First-principles data

- cadmium lead oxide (Cd2Pb3O8) in C2/m, No. 12: PET-OMat-S (machine-learned potential) Voigt–Reuss–Hill shear modulus 27.79 GPa, E_VRH 75.22 GPa, polycrystalline Poisson's ratio ν (Hill average) 0.353, isotropic aggregate VP 3.948 km/s, polycrystalline shear wave velocity 1.880 km/s, Debye temperature from elastic constants 250.7 K
- ordered Si0.5Ge0.5S2 in P1, No. 1: MACE-MPA-0 (machine-learned potential) Voigt–Reuss–Hill shear modulus 15.47 GPa, E_VRH 37.85 GPa, maximum zone-centre vibrational frequency of the computational cell 484.1 1/cm, energy relative to the ordered I-4 structure 2.254 meV/atom, polycrystalline Poisson's ratio ν (Hill average) 0.223, isotropic aggregate VP 4.084 km/s
- Mg-Zr-Ag compound MgZrAg in P4/nmm, No. 129: EAM (force field) (remark: doubtful: it relaxed to a cell whose proportions differ from the given one's by over 8%) Voigt–Reuss–Hill shear modulus 18.49 GPa, E_VRH 50.89 GPa, c11 73.20 GPa, c12 69.64 GPa, c13 65.96 GPa, c33 69.64 GPa
- V-Zn compound VZn3 in P6_3/mmc, No. 194: SevenNet-0 (machine-learned potential) Voigt–Reuss–Hill shear modulus 21.76 GPa, E_VRH 60.64 GPa, polycrystalline Poisson's ratio ν (Hill average) 0.393, isotropic aggregate VP 4.143 km/s, polycrystalline shear wave velocity 1.738 km/s, Debye temperature from elastic constants 241.5 K
- WMo2Ni in P4/mmm: EAM (force field) Voigt–Reuss–Hill shear modulus 30.44 GPa, E_VRH 84.27 GPa, c11 123.8 GPa, c12 114.1 GPa, c13 120.8 GPa, c33 158.3 GPa
- KMgIrCl6 in P312: PET-MAD-S 1.6 (machine-learned potential) Voigt–Reuss–Hill shear modulus 10.98 GPa, E_VRH 28.09 GPa, c11 48.16 GPa, c12 18.58 GPa, c13 12.66 GPa, c33 22.83 GPa
- gadolinium tin sulfide (Gd3SnS) in Pm-3m, No. 221: MACE-MPA-0 (machine-learned potential) Voigt–Reuss–Hill shear modulus 20.71 GPa, E_VRH 55.49 GPa, c11 121.1 GPa, c12 25.88 GPa, c44 10.95 GPa, polycrystalline Poisson's ratio ν (Hill average) 0.340
- magnesium hafnium tin oxide (Mg2Hf2SnO8) in C2/m, No. 12: SevenNet-0 (machine-learned potential) Voigt–Reuss–Hill shear modulus 43.81 GPa, E_VRH 116.3 GPa, polycrystalline Poisson's ratio ν (Hill average) 0.327, isotropic aggregate VP 5.144 km/s, polycrystalline shear wave velocity 2.608 km/s, Debye temperature from elastic constants 370.8 K
- iron copper sulfide (FeCu4S5) in I-4, No. 82: MACE-MPA-0 (machine-learned potential) Voigt–Reuss–Hill shear modulus 20.64 GPa, E_VRH 56.67 GPa, c11 96.65 GPa, c12 60.20 GPa, c13 66.61 GPa, c33 89.60 GPa
- CoAu4Ni2Cu in P4mm: DFT (r2SCAN) (remark: doubtful) Voigt–Reuss–Hill shear modulus 34.59 GPa, E_VRH 96.88 GPa, c11 185.7 GPa, c12 147.9 GPa, c13 152.8 GPa, c33 179.0 GPa
- ordered Hg0.375Zn0.625S0.75Se0.25 in P3m1, No. 156: MACE-MPA-0 (machine-learned potential) Voigt–Reuss–Hill shear modulus 20.51 GPa, E_VRH 54.68 GPa, c11 77.67 GPa, c12 39.11 GPa, c13 37.77 GPa, c33 111.2 GPa
- Mg-Hf-Pb compound Mg2HfPb in P4/mmm, No. 123: MACE-MPA-0 (machine-learned potential) Voigt–Reuss–Hill shear modulus 34.33 GPa, E_VRH 87.08 GPa, c11 99.12 GPa, c12 60.15 GPa, c13 44.77 GPa, c33 76.86 GPa
- tin titanium selenide (SnTiSe4) in P-42c, No. 112: SevenNet-l3i5 (machine-learned potential) Voigt–Reuss–Hill shear modulus 3.32 GPa, E_VRH 9.22 GPa, c11 20.31 GPa, c12 6.55 GPa, c13 13.36 GPa, c33 20.93 GPa
- YGaCO in R-3m, No. 166, in the unit cell of YAlCO: DFT-PBEsol Voigt–Reuss–Hill shear modulus 100.4 GPa, E_VRH 251.5 GPa, c11 328.2 GPa, c12 85.79 GPa, c13 109.0 GPa
- zincblende MgSe: PET-MAD-S 1.6 (machine-learned potential) Voigt–Reuss–Hill shear modulus 17.41 GPa, E_VRH 46.50 GPa, c11 60.38 GPa, c12 40.48 GPa, c44 25.31 GPa, polycrystalline Poisson's ratio ν (Hill average) 0.336
- BaLa5Se8 in I-4, on the lattice of BaLa5S8: SevenNet-0 (machine-learned potential) Voigt–Reuss–Hill shear modulus 32.21 GPa, E_VRH 87.41 GPa, c11 159.6 GPa, c12 68.85 GPa, c13 70.92 GPa, c33 175.3 GPa